With PW91, we obtain for Tl3AsSe2S [Cm] (remark: doubtful: it includes the strain energy of another functional's geometry) a mixing enthalpy with respect to R3m Tl<sub>3</sub>AsSe<sub>3</sub> and R3m Tl<sub>3</sub>AsS<sub>3</sub> of 1.377 meV atom⁻¹.